Computed values

Compound & Symmetry & Case & Functional & Remark & Result \\
\hline
Cr₂MnO₈W & No. 65 & - & AM05 & not the ground state & density of states within about 0.4 eV of the Fermi level 0.448 states/eV per atom; spin polarisation near the Fermi level 50.29 %; largest spin moment on one atom 3.035 μB \\
Mo12Sn3Pb & Fm-3 & - & PET-OMat-S (machine-learned potential) & - & bulk modulus 203 GPa \\
Ga₄In₂Se₃Te₃ & No. 8 & - & r2SCAN+D3(BJ) & - & mean electron mass 0.21 m_e \\
Y2Zn2Al & - & (100) film, about 10 Å thick (on the ordered crystal's own axes), with Gd for the outermost Y & DFT (r2SCAN) & - & density of states within about 0.2 eV of the Fermi level 0.727 states/eV per atom; spin polarisation near the Fermi level -5.15 %; largest spin moment on one atom 7.389 μB \\
Pd₂₅Ta₉Zn₂ & No. 71 & pair in the middle configuration & r2SCAN+SOC & doubtful: it includes the strain energy of another functional's geometry & interaction energy of the pair (negative for attraction) 0.053 eV \\
CuGaV₂(010) surface & No. 11 & 7.8 Å thick film & DFT (r2SCAN) & - & work function 4.00 eV \\
AuNaO₈S₂ & No. 14 & neutral O vacancy (VO) (site 1 of 4), supercell size: 48 atoms & hybrid DFT (HSE06) & - & mean outward shift of the defect site's first shell of neighbours -0.102 Å; largest shift of a host atom 0.351 Å \\
S₂Se₄Sn₂Ta & No. 156 & neutral Se vacancy (VSe) (site 3 of 4), supercell size: 36 atoms & r2SCAN+D3(BJ) & - & density of states within about 0.4 eV of the Fermi level 0.265 states/eV per atom \\
MnCuGa & P-62m & (10-10) surface, 20.1 Å film & hybrid DFT (HSE06) & doubtful: it includes the strain energy of another functional's geometry & surface energy 1.11 J/m2 \\
Cd₂Hg₃Te₇Zn₂ & No. 8 & Se substituting for Te (SeTe) (site 3 of 7), 1 out of 21 & DFT (LDA) & doubtful: it includes the strain energy of another functional's geometry & substitution energy -0.05 eV \\
AsS₅Sc₃Y₃ & No. 8 & - & hybrid DFT (HSE06) & - & density of states within about 0.4 eV of the Fermi level 0.377 states/eV per atom; energy of mixing from Sc6AsS5 and Y6AsS5 in the C2/m structure 22.71 meV/atom \\
AsBiSe(110) surface & No. 62 & 8.7 Å thick film & r2SCAN+D3(BJ)-ATM+SOC & - & electron affinity 4.10 eV \\